{"compound": "Ba₃Pd₂PtMn₃Ga₃", "space_group": "Cm", "method": "DFT-r2SCAN", "magnetic moment per atom [μ_B/atom]": 1.00}
{"compound": "SrCuO₆I(112̄0) slab", "space_group": "P312", "system": "7.7 Å thick layer", "method": "DFT-PBEsol", "magnetic moment per atom [μ_B/atom]": 0.07}
{"compound": "Fe₆PdPt", "space_group": "P4/mmm", "method": "DFT-PBEsol", "magnetic moment per atom [μ_B/atom]": 2.07}
{"compound": "InCrS₃", "space_group": "Cmc2₁", "system": "two-dimensional structure, number of layers: 2", "method": "r2SCAN+rVV10", "magnetic moment per atom [μ_B/atom]": 0.60}
{"compound": "Cs₂KMoBr₆", "space_group": "Fm3̄m", "method": "DFT-PBEsol", "magnetic moment per atom [μ_B/atom]": 0.30}
{"compound": "Co₂Ag₃Cu(112̄0) slab", "space_group": "P3m1", "system": "8.1 Å thick layer", "method": "DFT-HSE06", "magnetic moment per atom [μ_B/atom]": 0.68}
{"compound": "KFeCl₄(001) slab", "space_group": "P2₁/c", "system": "4.9 Å thick layer", "method": "r2SCAN+rVV10", "magnetic moment per atom [μ_B/atom]": 0.83}
{"compound": "NiGaO3", "system": "(001) film, about 9 Å thick ({0001} on the underlying hexagonal axes), with In for the outermost Ga", "method": "DFT-r2SCAN", "magnetic moment per atom [μ_B/atom]": 0.20}
{"compound": "Rb₂ReI₆(111) slab", "space_group": "Fm3̄m", "system": "6.5 Å thick layer", "method": "r2SCAN+SOC", "remark": "not the ground state", "magnetic moment per atom [μ_B/atom]": 0.33}
{"compound": "VFe2Pb3", "space_group": "Cmmm", "method": "GAM", "magnetic moment per atom [μ_B/atom]": 1.07}
{"compound": "Fe₃Co₂Pt", "space_group": "P3̄m1", "method": "DFT-HSE06", "magnetic moment per atom [μ_B/atom]": 2.41}
{"compound": "CaMn₂NP", "space_group": "Cmcm", "method": "DFT-HSE06", "magnetic moment per atom [μ_B/atom]": 1.37}